Computed values

formula, symmetry, system, functional, remark, result
V7Rh, "I4/mmm, #139", -, r²SCAN, -, N(E) within ~0.4 eV of EF 0.965 states/eV per atom
FeCoPt2, "I4/mmm, #139", "neutral Co_Fe defect, calculated in a cell of 32 atoms", PBEsol, -, N(E) within ~0.4 eV of EF 0.923 states/eV per atom; spin polarisation of the electronic states near the Fermi level -46.75 %; net spin magnetisation per cell 43.53 μB; maximum site-projected spin moment 3.024 μB
Ca2Zn4Ga3Si, "P-4m2, #115", "neutral V_Ca defect, calculated in a cell of 30 atoms", r²SCAN, doubtful, N(E) within ~0.4 eV of EF 0.323 states/eV per atom
MgCrF6, "P312, #149", -, PBEsol, -, N(E) within ~0.4 eV of EF 0.496 states/eV per atom; spin polarisation of the electronic states near the Fermi level 100 %; maximum site-projected spin moment 1.712 μB
Hf3Co, "Cmcm, #63", "Rh_Co defect, doped with 16.7% rhodium", r²SCAN, -, N(E) within ~0.4 eV of EF 1.105 states/eV per atom
Sn2GeTe4, "P-1, #2", -, r2SCAN+rVV10+SOC, -, N(E) within ~0.4 eV of EF 0.377 states/eV per atom
Hf6Zr2N, "Fm-3m, #225", -, vdW-DF3-opt1, -, N(E) within ~0.4 eV of EF 1.084 states/eV per atom
hcp Fe, P63/mmc, "Al substituting for Fe, 1 in 36", r²SCAN, -, N(E) within ~0.4 eV of EF 0.987 states/eV per atom; spin polarisation of the electronic states near the Fermi level -69.93 %; maximum site-projected spin moment 2.628 μB
Pt4Ni3PdAu4Ga4, "I4mm, #107", -, r²SCAN, -, N(E) within ~0.4 eV of EF 0.336 states/eV per atom; alloy formation enthalpy from the P4mm parent compounds PtPdAuGa and PtNiAuGa 11.45 meV per atom
MgZr4Cu, "P4/mmm, #123", "Ca_Mg defect, 1 out of 4", BLYP, -, N(E) within ~0.4 eV of EF 0.927 states/eV per atom
Ni3P, P1, "S substituting for P, 1 in 8", r2SCAN+rVV10, "doubtful: the average over energy may be far from the value at the Fermi level itself, and can even change the other way", N(E) within ~0.4 eV of EF 0.623 states/eV per atom
rock-salt TaC, Fm-3m, "Pt substituting for Ta, 1 in 16", vdW-DF2, -, N(E) within ~0.4 eV of EF 0.363 states/eV per atom
Cr3Si-type Mo3Sn, -, "Ir_Sn defect, 1 out of 8", PBEsol, -, N(E) within ~0.4 eV of EF 0.619 states/eV per atom
Ru2RhCo3Al6, "Pm, #6", "neutral V_Co defect (site 1 of 3), calculated in a cell of 36 atoms", HSE06, -, N(E) within ~0.4 eV of EF 0.192 states/eV per atom
Fe6Co5Pt, "P-3m1, #164", -, PBEsol, -, N(E) within ~0.4 eV of EF 0.942 states/eV per atom; spin polarisation of the electronic states near the Fermi level -67.67 %; maximum site-projected spin moment 2.794 μB
Ta4Rh3, "P6/mmm, #191", "neutral V_Rh defect, calculated in a cell of 28 atoms", r2SCAN+SOC, -, N(E) within ~0.4 eV of EF 0.739 states/eV per atom
HfAgZn14, "Amm2, #38", -, r2SCAN+D3(BJ)-ATM+SOC, -, N(E) within ~0.4 eV of EF 0.282 states/eV per atom
TaNi7, "P-6m2, #187", "neutral V_Ni defect (site 3 of 3), calculated in a cell of 24 atoms", r²SCAN, -, N(E) within ~0.4 eV of EF 1.353 states/eV per atom
Co4Cu, I4/mmm, "neutral Cu vacancy, 25-atom cell", PBEsol, -, N(E) within ~0.4 eV of EF 1.141 states/eV per atom; spin polarisation of the electronic states near the Fermi level -60.72 %; net spin magnetisation per cell 31.92 μB; maximum site-projected spin moment 1.655 μB
ordered TaTe0.75S1.25, "Pm, #6", -, LDA, -, N(E) within ~0.4 eV of EF 0.570 states/eV per atom
HfTi5N4, P-1, "O substituting for N (next to 1 Hf and 5 Ti), 1 in 12", r²SCAN, -, N(E) within ~0.4 eV of EF 0.531 states/eV per atom
Y3AuAl3Ge2, "P31m, #157", "Hf_Y defect, 1 out of 9", HSE06, -, N(E) within ~0.4 eV of EF 0.353 states/eV per atom
PtTa2S4Se2, -, "Br_Se defect in a sheet, 1 out of 10", GAM, -, N(E) within ~0.4 eV of EF 0.146 states/eV per atom
WAs2, "C2/m, #12", "Sn_W defect, doped with 16.7% tin", MS-PBEl, -, N(E) within ~0.4 eV of EF 0.460 states/eV per atom
Sc3ZrGe2C2, "P3m1, #156", "Ti_Sc defect (site 1 of 3), 1 out of 12", HSE06, -, N(E) within ~0.4 eV of EF 0.201 states/eV per atom
CuFeCoGe2, "P2/c, #13", "Au_Cu defect, 1 out of 6", HSE06, -, N(E) within ~0.4 eV of EF 0.291 states/eV per atom
Nb12Pd3In, "Pmmm, #47", "neutral V_Nb defect (site 5 of 5), calculated in a cell of 32 atoms", HSE06, -, N(E) within ~0.4 eV of EF 0.770 states/eV per atom
Ga2AlN2As, "Pm, #6", "neutral As_Ga defect (site 1 of 4), calculated in a cell of 24 atoms", AM05, -, N(E) within ~0.4 eV of EF 0.081 states/eV per atom
1T'-TaTe2, C2/m, "I substituting for Te (site 2 of 3), 1 in 18", SOGGA, "doubtful: the cells may differ in a second way, such as a distortion that only some of them made, so their differences needn't come from the stated change", N(E) within ~0.4 eV of EF 0.388 states/eV per atom
TiCoSi, "P31m, #157", "Re_Si defect (next to 6 Co and 3 Ti), 1 out of 9", vdW-DF2, -, N(E) within ~0.4 eV of EF 0.928 states/eV per atom
Sr2Pt3Sn, "R-3m, #166", "neutral Pt_i defect, calculated in a cell of 24 atoms", r²SCAN, -, N(E) within ~0.4 eV of EF 0.402 states/eV per atom
PtNi3Ge2, P4mm, -, PBEsol, -, N(E) within ~0.4 eV of EF 0.285 states/eV per atom